Computed values

* the gas-phase dissociation SiCl4(NHMe2)⁺ (in loosely held pieces) → SiCl4 + HNMe2⁺: ωB97M-V//ωB97X-D3(BJ) (remark: not checked against measurements) dissociation energy at 0 K 0.35 eV
* unimolecular decomposition W(C2H4)(CO)5⁻ → CO + W(C2H4)(CO)4⁻ in vacuum: ωB97M-V//ωB97X-D3(BJ) (remark: not checked against measurements; the ion is at best metastable) dissociation energy at 0 K 0.23 eV
* the gas-phase dissociation Y(SiH3)Cl2⁺ → Y(SiH3)Cl⁺ + Cl: ωB97M-V//ωB97X-D3(BJ) (remark: not checked against measurements) dissociation energy at 0 K 3.46 eV
* gas-phase dissociation CoCp(CO)⁺ → CoCp + CO⁺: ωB97M-V//ωB97X-D3(BJ) (remark: not checked against measurements; a ground state's spin is unsure) dissociation energy at 0 K 8.76 eV